Simulation summary

compound	space group	case	functional	remark	result
AgInS2	Pmn21, #31	-	DFT-LDA	-	density of states within about 0.4 eV of the Fermi level 0.076 states/eV per atom
Y3Sc3IrTe2	P31m, #157	neutral interstitial Ir, simulation box of 27 atoms	DFT (PBEsol)	-	density of states within about 0.4 eV of the Fermi level 0.839 states/eV per atom
Ta3Nb3Ga2N2	Cm	-	r2SCAN meta-GGA	-	density of states within about 0.4 eV of the Fermi level 0.413 states/eV per atom; shear modulus (Hill average) 104.3 GPa; Young's modulus (Hill average) 272.1 GPa; energy of mixing from Ta3GaN and Nb3GaN in the Cmcm structure -6.029 meV/atom; Poisson's ratio (Hill average) 0.304; longitudinal speed of sound in a polycrystal 5.699 km/s
TiMnPd6Zn8	I4/mmm	-	r2SCAN meta-GGA	doubtful	density of states within about 0.4 eV of the Fermi level 0.369 states/eV per atom; spin polarisation near the Fermi level -8.11 %; largest spin moment on one atom 3.875 μB; energy of mixing from MnPd3Zn4 and TiPd3Zn4 in the P4/mmm structure -6.305 meV/atom
TiNbZn2	P4/mmm, #123	-	r2SCAN meta-GGA	-	density of states within about 0.4 eV of the Fermi level 0.641 states/eV per atom
Hf4Zr2TiN7	R3m, #160	O dopant on a N site (site 4 of 7), doped with 14.3% oxygen	DFT (PBEsol)	-	density of states within about 0.4 eV of the Fermi level 0.344 states/eV per atom
ScV3B8	P6/mmm, #191	neutral B vacancy (site 1 of 2), simulation box of 48 atoms	r²SCAN+D3(BJ)-ATM	-	density of states within about 0.4 eV of the Fermi level 0.294 states/eV per atom
Sr2Au3Ag	Cm, #8	neutral Sr vacancy (site 2 of 2), simulation box of 24 atoms	optPBE-vdW	-	density of states within about 0.4 eV of the Fermi level 0.298 states/eV per atom